crystal, space group, functional, result
wurtzite zinc sulphide, P63mc, PBE+D3(BJ), lowest optical phonon at the zone centre (negative if imaginary) 66.03 cm⁻¹
TaWSe4, P-6m2, rev-vdW-DF2, density of states within about 0.2 eV of the Fermi level 0.436 states/eV per atom